Computed values

When Ni2MgO3 [C2/m] is calculated with r2SCAN (remark: doubtful), the electron effective mass is 1.15 m_e.
When CuAuSO [R3m] (on the lattice of LaCuSO) is calculated with HSE06, the theoretical band gap Eg is 0.00 eV.